Formula; Symmetry; Case; Method; Remark; Result
Ga4Sr3; Immm, No. 71; -; DFT (PBEsol); -; bulk modulus K 37 GPa
LaAuSO2; P21; -1.2% biaxial strain in the (001) plane; HSE06 hybrid DFT; -; lowest optical-branch frequency at the BZ center (negative for an imaginary mode) 50.65 cm⁻¹
AlNiCoNb; F-43m, No. 216; under 3 GPa; optB86b-vdW; -; mean atomic volume 13 Å³/atom
wurtzite Si0.5Ge0.5; -; (0001) biaxial strain, ε = +2.4%; MS1; -; mean atomic volume 22 Å³/atom
AgLi2PSe4; I-42m, No. 121; -; EV93; doubtful; average electron effective mass 0.58 m0
ZnPtLa; P6_3/mmc, No. 194; -; SevenNet-l3i5 (machine-learned potential); doubtful: it relaxed to a cell whose proportions differ from the given one's by over 8%; formation energy from the elements -0.9 eV per atom
Cu2InBa; R3m, No. 160; -; SevenNet-l3i5 (machine-learned potential); -; "polycrystalline shear modulus in the Voigt-Reuss-Hill approximation 14.37 GPa; E_Hill 38.85 GPa; c11 76.05 GPa; c12 36.30 GPa; c13 26.01 GPa; c33 68.17 GPa"
Al5AgTa2; P4/mmm, No. 123; -; r2SCAN meta-GGA; -; D(E) averaged from about 0.2 eV below to about 0.2 eV above E_F 0.530 states/eV per atom
1T-HfSe2; P-3m1; -1% uniaxial strain along [11-20]; r²SCAN+D3(BJ); -; average transverse strain 0.183 %
Zn3V2O8 (trizinc divanadate); P-1, No. 2; -; HSE06 hybrid DFT; -; lowest optical-branch frequency at the BZ center (negative for an imaginary mode) 73.44 cm⁻¹
LuY2K3Te6; C2/m, No. 12; -; r2SCAN meta-GGA; -; "direction-averaged hole mass m_h (harmonic mean) 0.358 m0; highest Γ-point phonon frequency of the simulation cell 174.8 cm⁻¹; mixing energy relative to KLuTe2 and KYTe2 in the R-3m structure 0.665 meV/atom"
Ru2GeAl; P4/mmm, No. 123; -; PBEsol+DMFT; -; computed electronic band gap 0.0 eV
InCd2KTe2Se2; Fmm2, No. 42; -; r²SCANh; -; mean atomic volume 34 Å³/atom
SrMg4S5; C2/m; -; DFT (PBEsol); without LO-TO splitting; maximum zone-center phonon frequency (no LO-TO splitting) 318 cm⁻¹
Sn2CuIn; P4/mmm; -; DFT-LDA; -; mean atomic volume 21 Å³/atom
PtPd2MnO6; Cmmm, No. 65; -; PBEsol+SOC; -; magnetic moment 0.4 μB per atom